First-principles data

compound, space group, functional, width of hyperbolic range [eV], mean interband ε2 from 800 to 2500 nm
hexagonal Ba₂LaZn₆, P6/mmm, r2SCAN meta-GGA, 0.00, 39
orthorhombic BiIn₂Mg₄, Cmcm, r2SCAN meta-GGA, 0.00, 48
monoclinic Au₂Ca₂GaIn₃, Cm, r2SCAN meta-GGA, 0.00, 32
monoclinic Ag₃Mg₂, C2/m, r2SCAN meta-GGA, 0.00, 28